Computed values

- triclinic C7H12INO in #2: r2SCAN + spin-orbit coupling valence-band spin-splitting energy 0.00 meV, k-linear spin-splitting coefficient of the valence band 0.00 eV Å, energy separation of the spin-split conduction bands 0.00 meV, conduction-band spin-splitting constant α 0.00 eV Å
- monoclinic C8H7NO6 in #11: r2SCAN + spin-orbit coupling valence-band spin-splitting energy 0.00 meV, k-linear spin-splitting coefficient of the valence band 0.00 eV Å, energy separation of the spin-split conduction bands 0.00 meV, conduction-band spin-splitting constant α 0.00 eV Å
- Na2RaSnS4 in I-42m: r2SCAN + spin-orbit coupling valence-band spin-splitting energy 5 meV, k-linear spin-splitting coefficient of the valence band 0.11 eV Å, energy separation of the spin-split conduction bands 0.00 meV
- monoclinic KLuGeSe3 in #11: r2SCAN + spin-orbit coupling valence-band spin-splitting energy 0.00 meV, k-linear spin-splitting coefficient of the valence band 0.00 eV Å, energy separation of the spin-split conduction bands 0.00 meV, conduction-band spin-splitting constant α 0.00 eV Å